{"compound": "α-cristobalite SiO2(101) slab with 4.9 single Si–OH groups per square nanometer of surface", "system": "reaction O-AlH2(NEtMe2)* + H2O → O-AlH(OH)(NEtMe2)* + H2 (co-reactant's ligand exchange; following O-H* + AlH3(NEtMe2) → O-AlH2(NEtMe2)* + H2; the grafted Al is bonded to one O of the surface), 1.63 nm² cell", "method": "HSE06-D3(BJ)//r²SCAN+rVV10", "lowest unoccupied level of the slab (after the step, with any gaseous product gone, relative to vacuum) [eV]": -0.70}
{"compound": "WSe2", "space_group": "P63/mmc", "system": "2H polytype, in tension along [10-10], other stresses relaxed", "method": "r²SCAN+rVV10", "true tensile stress (at 30% tensile strain) [GPa]": 23.9, "true tensile stress (at 32.5% tensile strain) [GPa]": 22.9}
{"compound": "reaction Ni(Me-amd)2* → Ni(CH3NC(CH3)NCH2)(Me-amd)* + H* on Ni/Si-terminated NiSi(111) precovered with 2.6 Si per nm²", "system": "1.54 nm² cell, Me-amd: N,N'-dimethylacetamidinate", "method": "r²SCAN+rVV10//rev-vdW-DF2", "remark": "the same calculation in rev-vdW-DF2 missed its lab check on clean surfaces' barriers; the surface itself rearranges; the saddle has no imaginary mode on a rigid slab; DFT didn't follow the whole path", "activation barrier from the adsorbed reactant [eV]": 2.48}
{"compound": "amorphous multicomponent oxide with In, Ga and Zn cations in a mole ratio of 2:1:3", "system": "Ga atom (bonded to 4 O; to 5 O without the defect; 2.32 Å from the defect) at an O vacancy (charge 0; the missing O was bonded to 1 In, 1 Ga and 2 Zn; nearest metals Zn at 1.6 Å, Zn at 1.6 Å, In at 2.0 Å, Ga at 2.3 Å and Zn at 3.3 Å)", "method": "LAK on r²SCAN geometries", "remark": "such values missed their lab check; a learned potential made the glass", "quadrupole coupling C_Q of ⁷¹Ga [MHz]": -23.4}